Computed values

crystal, system, functional, remark, lower bound on the base-10 logarithm of the uptake rate on Ru(0001) relative to SiO2 at 250 °C, lower bound on the base-10 logarithm of the uptake rate on Ru(0001) relative to SiO2 at 350 °C, upper end of the range of log10(rate on Ru(0001) / rate on SiO2) for uptake at 250 °C, upper end of the range of log10(rate on Ru(0001) / rate on SiO2) for uptake at 350 °C
clean Ru(0001) surface versus an a-SiO2 surface with 4.1 OH groups per nm², "initial uptake of tricarbonyl(trimethylenemethane)ruthenium after the inhibitor thiophene (100 Pa; a layer with a one-molecule gap in each cell wherever it stays), precursor at 10 Pa", transition-state theory on r2SCAN+rVV10 (no better than guessing on published processes), "this method missed its lab check on sticking probabilities; first steps on ideal surfaces, not a film's selectivity; one patch of a glass that a learned potential made; the limits are for a further step that takes 1 s or no time; the reference surface relaxed to a lower form; the slab has a lower form; this approach missed its lab check on selectivity; uptake on Ru(0001) is rough", 7.2, 6.6, 8.7, 9.9